DFT results

Within vdW-DF2, a neutral antimony vacancy defect (v_Sb) (site 3 of 5) in In₅Ga₂As₂Sb₅ (space group R3m) (42-atom cell, from the pure elements) (remark: doubtful: it includes the strain energy of another functional's geometry) is found to have a formation energy of 0.25 eV. The (100) surface of WTaAs3 (space group C2/m) (5.5 Å film) was studied in PBEsol, where its calculated Eg equals 0.00 eV. Within GAM, Ta₂Se₃ (space group P2₁/m) is found to have a density of states within about 0.2 eV of the Fermi energy of 0.439 states/eV per atom. Within PBEsol, a neutral silicon antisite on the selenium site (Si_Se) in a sheet of Si₂Se (24-atom cell) is found to have a CBM depth below vacuum of 4.69 eV. A zirconium dopant on a copper site (Zr_Cu) in delafossite copper gallium oxide (14.3% Zr) was studied in PBEsol (remark: doubtful: differences from other cells or methods may come from unequal k-meshes, smearings or other settings), where its max. atomic spin moment ms equals 0.252 μ_B. Sr₂TaN₃ (space group C2/c) was studied in PBEsol, where its enthalpy of formation equals -1.22 eV per atom. Within HISS, Si substituting for Sb in Pt5SnSb (space group P4/mmm) (1 in 4) is found to have a density of states within about 0.4 eV of the Fermi energy of 0.248 states/eV per atom. A neutral aluminum vacancy defect (v_Al) (site 1 of 4) in BaAl₄Se₇ (space group Pc) (24-atom cell, from the pure elements) was studied in vdW-DF-C09 (remark: doubtful: it includes the strain energy of another functional's geometry), where its formation energy equals 3.90 eV. Within HSE12s+SOC, a (001) film of AuBi (about 12 Å thick, with Ag for the outermost Au) is found to have a density of states within about 0.2 eV of the Fermi energy of 0.378 states/eV per atom. Within HSE06, a (101̄0)-oriented slab of Hf₂AlB₆ (about 9 Å thick ({11-20} on the underlying hexagonal axes), with Ti for the outermost Hf) is found to have a density of states within about 0.2 eV of the Fermi energy of 0.347 states/eV per atom. An indium dopant on a gallium site (In_Ga) in GaSn₂Sb (space group I4̄2d) (1 in 8) was studied in PBEsol, where its substitution energy equals 0.25 eV. Within r²SCAN, FeAu₄Zn₃ (space group P4/mmm) is found to have a V/N of 15.5 Å^3/atom.